When monoclinic lead tin mercury telluride (Pb2Sn3HgTe6) in Cm is calculated with SevenNet-l3i5 (machine-learned potential), the frequency of the lowest Γ-point optical mode (negative values denote imaginary frequencies) is 21.12 cm^-1.
When TiGaSb in P4/nmm is calculated with PBEsol+DMFT, the long-time d-shell moment in the paramagnet (maximum over sites) is 0.251 Bohr magnetons, the largest unscreened (instantaneous) d-shell local moment is 1.664 Bohr magnetons and the quasi-particle mass in units of the bare band mass is 1.199.
When monoclinic Cd4HgSSeTe3 in Cm is calculated with r2SCAN meta-GGA, the ρ_calc is 5.984 g/cm3, the avg. NN distance rNN is 2.689 Å, the cell length a is 23.34 Å, the unit cell dimension b is 4.484 Å, the unit-cell edge length c is 6.300 Å and the lattice angle β of the conventional cell is 105.6 °.
We ran DFT-LDA on tetragonal hafnium ruthenium silicide (HfRu2Si2) in I4/mmm and found that its mean density of states in a window of roughly ±0.2 eV centred on EF is 0.369 states/eV per atom.